When an In atom (bonded to 6 O at 2.12 to 2.53 Å) in indium zinc oxide (amorphous, 1 In per 2 Zn) (quenched, defect-free, sample ID 3) is calculated with HSE06 on r2SCAN geometries (remark: such values missed their lab check, which had only other elements; a learned potential made the glass), the quadrupole coupling C_Q of ¹¹⁵In is 167 MHz.
We ran r2SCAN meta-GGA on an interstitial Mn atom in fluorinated silicate glass (SiOF) containing 7% F (charge +2 e, most stable site in each amorphous cell, cell-averaged) (remark: this method missed its lab check; the glass is a bond-switching model) and found that its distance from Mn to its nearest atom is 2.13 Å.
When the etch reaction GaF3(s) + 2 Hacnac(g) → GaF(acnac)2(g) + 2 HF(g) (acnac = 4-iminopent-2-en-2-olate) of bulk crystalline GaF3 (space group R-3c) is calculated with r2SCAN+rVV10, the overall reaction energy per atom removed is 1.71 eV.
When Tc on Si's site in β-Si3N4 (space group P63/m) (charge +2, spin 1/2, about Cs symmetry, nucleus: Tc with 4 N at 1.82 to 1.85 Å, part of the defect and with the most spin) is calculated with r2SCAN on HSE06 geometries, the net spin on the atom (in its Voronoi cell) is 0.673 electrons.
We ran HSE06 hybrid DFT on a missing nitrogen atom with 2 added hydrogen atoms near the Si(001)/Si3N4 interface (within non-crystalline Si3N4, 2.1 Å from interface no. 1) (remark: one site in one model; the defect moves or rebonds away from this site; includes a wider rearrangement of the stack; not checked against measurements) and found that its binding energy (positive if bound) relative to 2 free H atoms (Fermi level at mid-gap of Si) is 5.39 eV and its binding energy (positive if bound) relative to 2 free H atoms (Fermi level at the CBM of Si) is 6.52 eV.
We ran r2SCAN on HSE06 geometries on N on O's site next to N on O's site in InGaZnO4 (space group P2/m) (Ga and Zn ordered in rows, charge +1, spin 1/2, on the O site with 2 Ga and 2 Zn at a mean 1.99 Å and the O site with 2 Ga and 2 Zn at a mean 1.99 Å, about C2h symmetry, nucleus: Ga with 3 O at 1.80 to 1.87 Å and 1 N at 1.85 Å, 1.85 Å from the atom with the most spin, mean of 2 alike) (remark: the isotropic part lacks core polarization; in a test radical the isotropic part was over 25% off the all-electron value) and found that its isotropic ⁶⁹Ga hyperfine coupling a is -63.9 MHz and its axial ⁶⁹Ga hyperfine coupling b (A∥ = a + 2b) is 2.13 MHz.
We ran PBEsol on HSE06 geometries on the (Al_Si–N_O) defect complex in hafnon (HfSiO4) (charge +1, spin 1/2, about C1 symmetry, nucleus: Al with 3 O at 1.69 to 1.71 Å and 1 N at 1.94 Å, part of the defect, 1.94 Å from the atom with the most spin) (remark: this charge is never the stable one; the isotropic part lacks core polarization) and found that its isotropic ²⁷Al hyperfine coupling a is -17.6 MHz and its axial ²⁷Al hyperfine coupling b (A∥ = a + 2b) is 0.59 MHz.
When the (Zr_Y–O_i) defect complex in bixbyite Y2O3 (lowest-energy configuration for each charge state) is calculated with DD-r2SCAN (remark: the supercell may bias an open shell's anisotropy; unreliable, as a carrier is only weakly bound; not checked against measurements), the slope of the formation energy with tensile biaxial strain in the (001) plane (charge -2, Fermi level at the valence band top, minimum over orientations) is -47 meV/%, the slope of the formation energy with tensile biaxial strain in the (001) plane (charge -2, Fermi level at the valence band top, maximum over orientations) is -36 meV/%, the slope of the formation energy with tensile strain under uniaxial stress along [110] (charge -2, Fermi level at the valence band top, minimum over orientations) is -45 meV/% and the slope of the formation energy with tensile strain under uniaxial stress along [110] (charge -2, Fermi level at the valence band top, maximum over orientations) is 15 meV/%.